DFT results

- amorphous indium zinc oxide with an atomic In:Zn ratio of 1:3, O atom (bonded to 4 Zn; 2.64 Å from the defect) at interstitial H (charge -1; as H on metal; nearest metals Zn at 1.6 Å, Zn at 1.8 Å, Zn at 1.8 Å, Zn at 2.5 Å and Zn at 3.3 Å): DFT-r2SCAN (remark: such values missed their lab check; a learned potential made the glass; usually not the lowest form at this charge) quadrupole coupling C_Q of ¹⁷O 0.74 MHz, field-gradient asymmetry η 0.64
- amorphous multicomponent oxide with In, Ga and Zn cations in a mole ratio of 2:1:1, O atom (bonded to 2 In and 1 Ga; 2.87 Å from the defect) at interstitial H (charge +1; as a hydroxyl; nearest metals Ga at 2.3 Å, Zn at 2.5 Å, In at 2.7 Å, Ga at 2.7 Å and Zn at 2.8 Å): LAK on r²SCAN geometries (remark: such values missed their lab check; a learned potential made the glass) quadrupole coupling C_Q of ¹⁷O 4.99 MHz
- InGaZnO4 quenched into the amorphous state at 270 K ps⁻¹, O atom (bonded to 2 In, 1 Ga and 1 Zn at 1.91 to 2.30 Å), defect-free, melt-quenched sample 1: LAK on r²SCAN geometries (remark: such values missed their lab check; a learned potential made the glass) quadrupole coupling C_Q of ¹⁷O -2.52 MHz
- amorphous indium zinc oxide with an atomic In:Zn ratio of 1:1, O atom (bonded to 1 In and 3 Zn; 3.38 Å from the defect) at interstitial H (charge -1; as a hydroxyl; nearest metals Zn at 2.5 Å, Zn at 2.5 Å, Zn at 2.6 Å, In at 2.6 Å and In at 2.6 Å): HSE06 on r²SCAN geometries (remark: such values missed their lab check; a learned potential made the glass; metals trap two of the electrons, and in HSE06 such forms are almost never as stable as charge +1) quadrupole coupling C_Q of ¹⁷O 2.08 MHz
- amorphous In-Zn oxide (In:Zn = 2:1), O atom (neighbours In at 2.05 Å (which has 4 O), In at 2.16 Å (6 O), In at 2.38 Å (6 O), In at 2.41 Å (6 O); 1.82 Å from the defect) at an O vacancy (charge +2; the missing O was bonded to 3 In; nearest metals In at 2.2 Å, In at 2.4 Å, In at 2.6 Å, In at 3.2 Å and Zn at 3.3 Å): LAK on r²SCAN geometries (remark: such values missed their lab check; a learned potential made the glass; the sign means little, as η is near 1) quadrupole coupling C_Q of ¹⁷O 2.28 MHz, field-gradient asymmetry η 0.83
- In2O3 with an amorphous structure, O atom (bonded to 4 In; 2.61 Å from the defect) at an O vacancy holding two H (charge 0; as two H on metals; the missing O was bonded to 4 In; nearest metals In at 2.0 Å, In at 2.2 Å, In at 2.3 Å, In at 2.6 Å and In at 3.7 Å): DFT-r2SCAN (remark: such values missed their lab check; a learned potential made the glass) quadrupole coupling C_Q of ¹⁷O 2.10 MHz, field-gradient asymmetry η 0.71
- amorphous multicomponent oxide with In, Ga and Zn cations in a mole ratio of 10:1:1, O atom (bonded to 3 In; to 4 In without the defect; 2.24 Å from the defect) at an O vacancy (charge +2; the missing O was bonded to 3 In; nearest metals In at 1.9 Å, In at 2.2 Å, In at 2.6 Å, In at 3.5 Å and In at 3.7 Å): LAK on r²SCAN geometries (remark: such values missed their lab check; a learned potential made the glass; the structure isn't a minimum in HSE06; includes a lasting rearrangement of the glass; the sign means little, as η is near 1) quadrupole coupling C_Q of ¹⁷O -4.05 MHz
- amorphous gallium zinc oxide with an atomic Ga:Zn ratio of 5:1, O atom (bonded to 4 Ga; to 3 Ga without the defect; 3.47 Å from the defect) at an O vacancy holding one H (charge -1; as H on metal; the missing O was bonded to 3 Ga; nearest metals Ga at 1.5 Å, Ga at 1.7 Å, Ga at 2.1 Å, Ga at 3.2 Å and Ga at 3.4 Å): LAK on r²SCAN geometries (remark: such values missed their lab check; a learned potential made the glass; metals trap two of the electrons, and in HSE06 such forms are almost never as stable as charge +1) quadrupole coupling C_Q of ¹⁷O -2.68 MHz
- amorphous In-Ga oxide (In:Ga = 3:1), O atom (bonded to 2 In and 1 Ga; 3.64 Å from the defect) at interstitial H (charge -1; as H on metal; nearest metals In at 1.9 Å, In at 2.0 Å, In at 3.2 Å, In at 3.4 Å and In at 3.5 Å): DFT-r2SCAN (remark: such values missed their lab check; a learned potential made the glass; usually not the lowest form at this charge) quadrupole coupling C_Q of ¹⁷O 5.52 MHz, field-gradient asymmetry η 0.64
- Ga2O3 with an amorphous structure, O atom (bonded to 3 Ga at 1.85 to 1.98 Å), defect-free, melt-quenched sample 1: HSE06 on r²SCAN geometries (remark: such values missed their lab check; a learned potential made the glass) quadrupole coupling C_Q of ¹⁷O -4.87 MHz
- amorphous In-Ga-Zn oxide (In:Ga:Zn = 3:1:2), O atom (bonded to 1 In and 2 Ga; 2.78 Å from the defect) at an O vacancy holding one H (charge -1; as H on metal; the missing O was bonded to 2 In and 1 Ga; nearest metals Ga at 1.8 Å, In at 2.2 Å, In at 2.4 Å, Ga at 3.4 Å and Zn at 3.5 Å): HSE06 on r²SCAN geometries (remark: such values missed their lab check; a learned potential made the glass; it may ionize in a larger cell; metals trap two of the electrons, and in HSE06 such forms are almost never as stable as charge +1) quadrupole coupling C_Q of ¹⁷O 4.63 MHz
- amorphous multicomponent oxide with In, Ga and Zn cations in a mole ratio of 4:2:3, O atom (bonded to 1 In, 1 Ga and 2 Zn; to 1 In, 1 Ga and 1 Zn without the defect; 2.80 Å from the defect) at an O vacancy holding two H (charge 0; as two H on metals; the missing O was bonded to 2 In and 2 Ga; nearest metals Ga at 1.7 Å, Ga at 2.2 Å, In at 2.4 Å, In at 2.4 Å and Zn at 3.6 Å): HSE06 on r²SCAN geometries (remark: such values missed their lab check; a learned potential made the glass) quadrupole coupling C_Q of ¹⁷O 3.69 MHz
- amorphous Ga-Zn oxide (Ga:Zn = 1:2), O atom (bonded to 2 Ga and 1 Zn; 3.29 Å from the defect) at interstitial H (charge -1; as H on metal; nearest metals Zn at 1.7 Å, Zn at 1.7 Å, Zn at 2.6 Å, Ga at 2.6 Å and Zn at 3.4 Å): LAK on r²SCAN geometries (remark: such values missed their lab check; a learned potential made the glass; usually not the lowest form at this charge; the sign means little, as η is near 1) quadrupole coupling C_Q of ¹⁷O 4.76 MHz
- amorphous indium zinc oxide with an atomic In:Zn ratio of 5:1, O atom (bonded to 1 In and 3 Zn; 3.56 Å from the defect) at an O vacancy (charge +2; the missing O was bonded to 1 In and 2 Zn; nearest metals In at 2.4 Å, Zn at 2.4 Å, Zn at 2.7 Å, In at 3.6 Å and In at 3.7 Å): DFT-r2SCAN (remark: such values missed their lab check; a learned potential made the glass) quadrupole coupling C_Q of ¹⁷O -2.69 MHz, field-gradient asymmetry η 0.35
- amorphous In-Ga-Zn oxide (In:Ga:Zn = 1:3:6), O atom (bonded to 2 Ga and 1 Zn; 2.98 Å from the defect) at an O vacancy (charge 0; the missing O was bonded to 1 Ga and 3 Zn; nearest metals Zn at 1.5 Å, Ga at 1.5 Å, Zn at 2.0 Å, Zn at 2.3 Å and Zn at 3.4 Å): HSE06 on r²SCAN geometries (remark: such values missed their lab check; a learned potential made the glass) quadrupole coupling C_Q of ¹⁷O 5.14 MHz
- amorphous multicomponent oxide with In, Ga and Zn cations in a mole ratio of 5:1:3, O atom (bonded to 2 In and 1 Zn at 1.99 to 2.09 Å), defect-free, melt-quenched sample 1: LAK on r²SCAN geometries (remark: such values missed their lab check; a learned potential made the glass) quadrupole coupling C_Q of ¹⁷O 3.92 MHz
- amorphous multicomponent oxide with In, Ga and Zn cations in a mole ratio of 1:3:2, O atom (bonded to 1 In and 2 Ga; 1.54 Å from the defect) at interstitial H (charge +1; as a hydroxyl; nearest metals Zn at 2.5 Å, In at 2.5 Å, Ga at 2.5 Å, Zn at 2.6 Å and In at 2.7 Å): LAK on r²SCAN geometries (remark: such values missed their lab check; a learned potential made the glass) quadrupole coupling C_Q of ¹⁷O 3.29 MHz
- amorphous multicomponent oxide with In, Ga and Zn cations in a mole ratio of 3:1:1, O atom (bonded to 2 In and 2 Zn at 1.92 to 2.18 Å), defect-free, melt-quenched sample 4: DFT-r2SCAN (remark: such values missed their lab check; a learned potential made the glass) quadrupole coupling C_Q of ¹⁷O 2.58 MHz, field-gradient asymmetry η 0.39
- amorphous multicomponent oxide with In, Ga and Zn cations in a mole ratio of 4:1:1, O atom (bonded to 2 In and 1 Zn at 2.05 to 2.12 Å), defect-free, melt-quenched sample 4: r²SCAN with semicore states (remark: such values missed their lab check; a learned potential made the glass) quadrupole coupling C_Q of ¹⁷O 4.51 MHz